DFT results

PBEsol on r2SCAN geometries run on Al₃Ru₂ [I4/mmm, No. 139], Zr impurity, Δμ_i ≤ 0 and vacancy E_f ≥ 0 as the only bounds on the rich limits, no limits from other compounds (remark: the same calculation in r2SCAN missed its lab check; this route is in doubt) finished: equilibrium activation energy Q for diffusion via Ru vacancies in the Ru-rich limit, measured from its lowest-energy site = 7.85 eV, equilibrium activation energy for diffusion by the Al vacancy mechanism, relative to its most stable site (Ru-rich limit) = 3.34 eV, equilibrium activation energy for diffusion by the Ru vacancy mechanism, relative to its most stable site (Al-rich limit) = 3.54 eV, equilibrium activation energy Q for diffusion via Al vacancies in the Al-rich limit, measured from its lowest-energy site = 4.62 eV
PBEsol on r2SCAN geometries run on RuSi [Pm-3m, No. 221], Hf impurity, Δμ_i ≤ 0 and vacancy E_f ≥ 0 as the only bounds on the rich limits, no limits from other compounds (remark: the same calculation in r2SCAN missed its lab check; may not be converged with the cell's size; this route is in doubt) finished: equilibrium activation energy Q for diffusion via Ru vacancies in the Ru-rich limit, measured from its lowest-energy site = 7.38 eV, equilibrium activation energy for diffusion by the Ru vacancy mechanism, relative to its most stable site (Si-rich limit) = 4.62 eV
r2SCAN run on RuTi [Pm-3m, No. 221], Y impurity, Δμ_i ≤ 0 and vacancy E_f ≥ 0 as the only bounds on the rich limits, no limits from other compounds (remark: this method missed its lab check; may not be converged with the cell's size; this route is in doubt) finished: equilibrium activation energy Q for diffusion via Ru vacancies in the Ru-rich limit, measured from its lowest-energy site = 10.56 eV, equilibrium activation energy for diffusion by the Ru vacancy mechanism, relative to its most stable site (Ti-rich limit) = 5.47 eV